Calculated properties

Calculations on trigonal Nb3Co2PdSi3 (P3m1, No. 156) with PBEsol+SOC yield a mean density of states in a window of roughly ±0.2 eV centred on E_F of 0.548 states/eV per atom.